First-principles data

Task: estimate the GGA-PBEsol result for Ge at the (20-21)[1-210] symmetric tilt grain boundary in hcp Ru (one solute atom per 0.72 nm²) (remark: the same calculation in r2SCAN missed its lab check).
Answer: minimum segregation energy over all sites, relative to a substitutional site in bulk Ru (negative if bound) -0.66 eV